First-principles data

1. amorphous SiO₂ surface bearing 4.1 OH groups per nm², TiBr4 adsorbed on a full inhibitor layer of (dimethylamino)trimethylsilane (bound by SiMe3(NMe2) + H* → SiC3H9* + C2H7N; 2.8 per nm²), less one molecule per cell,, 1.45 nm² supercell: transition-state theory on optB88-vdW//r2SCAN+rVV10 (remark: not checked against measurements; one patch of a glass that a learned potential made; the slab has a lower form; with estimated vibrations) log10 of the rate coefficient for molecular desorption in s⁻¹ at 250 °C 11.4, log10 of the rate coefficient for molecular desorption in s⁻¹ at 400 °C 12.7
2. amorphous HfO2 with 6.7 OH per nm², tetrakis(dimethylamido)hafnium adsorbed on a full inhibitor layer of p-toluidine (bound by toluidine + OH* → C7H8N* + H2O; 4.2 per nm²), 1.19 nm² cell: transition-state theory on ωB97M-V//r2SCAN+rVV10 (remark: not checked against measurements; one patch of a glass that a learned potential made; with estimated vibrations) log10 of the rate coefficient for molecular desorption in s⁻¹ at 150 °C 11.3, log10 of the rate coefficient for molecular desorption in s⁻¹ at 250 °C 12.8
3. bare Ru(0001), bis(ethylcyclopentadienyl)ruthenium adsorbed on a full inhibitor layer of pinacolborane (bound by HBpin → BC6H12O2* + ½ H2; 2.5 per nm²), less one molecule per cell,, 1.57 nm² cell: transition-state theory on rev-vdW-DF2//r2SCAN+rVV10 (remark: not checked against measurements; with estimated vibrations) log10 of the rate coefficient for molecular desorption in s⁻¹ at 150 °C 12.6
4. Si(100)-(2×1):Cl with one Cl per dimer atom, MoCl5 adsorbed, 1.18 nm² supercell: transition-state theory on HSE06-D3(BJ)//r2SCAN+rVV10 (remark: not checked against measurements) log10 of the rate coefficient for molecular desorption in s⁻¹ at 150 °C 11.7, log10 of the rate coefficient for molecular desorption in s⁻¹ at 250 °C 12.6
5. Si-H/NH-terminated β-Si₃N₄(0001) (6.0 and 6.0 nm⁻², respectively), (cyclopentadienyl)tris(dimethylamido)hafnium adsorbed, 1.50 nm² supercell: transition-state theory on rev-vdW-DF2//r2SCAN+rVV10 (remark: not checked against measurements) log10 of the rate coefficient for molecular desorption in s⁻¹ at 150 °C 11.9
6. clean W(110), (cyclopentadienyl)tris(dimethylamido)zirconium adsorbed on a full inhibitor layer of butanethiol (bound by BuSH → C4H9S* + ½ H2; 6.1 per nm²), less one molecule per cell,, 1.48 nm² supercell: transition-state theory on optB88-vdW//r2SCAN+rVV10 (remark: not checked against measurements; the reference layer relaxed to a lower form; with estimated vibrations) log10 of the rate coefficient for molecular desorption in s⁻¹ at 150 °C 10.3, log10 of the rate coefficient for molecular desorption in s⁻¹ at 250 °C 12.0
7. clean Cu(111), tricarbonyl(1,3-cyclohexadiene)ruthenium adsorbed on a full inhibitor layer of butanethiol (bound by BuSH → C4H9S* + ½ H2; 6.1 per nm²), less one molecule per cell,, 1.48 nm² supercell: transition-state theory on r2SCAN+rVV10 (remark: not checked against measurements; with estimated vibrations) log10 of the rate coefficient for molecular desorption in s⁻¹ at 150 °C 12.2
8. amorphous WO3 with 4.1 OH per nm² (a model of tungsten's native oxide), carrying the product of O-H* + MoOF4 → O-MoOF3* + HF, H2 adsorbed, 1.46 nm² cell: transition-state theory on HSE06-D3(BJ)//r2SCAN+rVV10 (remark: not checked against measurements; one patch of a glass that a learned potential made; the precursor's own reaction is doubtful) log10 of the rate coefficient for molecular desorption in s⁻¹ at 250 °C 13.0, log10 of the rate coefficient for molecular desorption in s⁻¹ at 350 °C 12.9, log10 of the rate coefficient for molecular desorption in s⁻¹ at 450 °C 12.8
9. (110) face of molybdenum with a half monolayer of atomic oxygen adsorbed in threefold hollow positions (2×1 periodicity), tricarbonyl(trimethylenemethane)ruthenium adsorbed on a full inhibitor layer of (dimethylamino)trimethylsilane (bound by SiMe3(NMe2) → SiC3H9* + C2H6N*; 1.1 per nm²), 1.82 nm² supercell: transition-state theory on rev-vdW-DF2//r2SCAN+rVV10 (remark: not checked against measurements; with estimated vibrations) log10 of the rate coefficient for molecular desorption in s⁻¹ at 150 °C 12.3
10. Ge(100)-(2×1), with one H on each dimer atom, Mo(CO)6 adsorbed, 1.28 nm² cell: transition-state theory on r2SCAN+rVV10 (remark: not checked against measurements) log10 of the rate coefficient for molecular desorption in s⁻¹ at 150 °C 12.6
11. amorphous MoO3 with 4.1 OH per nm² (a model of molybdenum's native oxide), carrying the product of Ru(PhEt)(Et-chd) → Ru(PhEt)* + Et-chd, H2 adsorbed, 1.46 nm² cell: transition-state theory on HSE06-D3(BJ)//r2SCAN+rVV10 (remark: not checked against measurements; a structure isn't fully relaxed; includes a rearrangement of the surface; its electronic state is in doubt; one patch of a glass that a learned potential made; the precursor's own reaction is doubtful) log10 of the rate coefficient for molecular desorption in s⁻¹ at 150 °C 8.2, log10 of the rate coefficient for molecular desorption in s⁻¹ at 250 °C 9.7, log10 of the rate coefficient for molecular desorption in s⁻¹ at 350 °C 10.7, log10 of the rate coefficient for molecular desorption in s⁻¹ at 450 °C 11.5
12. H-covered Si₀.₅Ge₀.₅(100)-(2×1) in which both atoms of every dimer carry one H each, tricarbonyl(2,3-dimethylbutadiene)ruthenium adsorbed, 1.22 nm² supercell: transition-state theory on HSE06-D3(BJ)//r2SCAN+rVV10 (remark: not checked against measurements; one random arrangement of the alloy) log10 of the rate coefficient for molecular desorption in s⁻¹ at 150 °C 10.7, log10 of the rate coefficient for molecular desorption in s⁻¹ at 250 °C 12.1, log10 of the rate coefficient for molecular desorption in s⁻¹ at 350 °C 13.0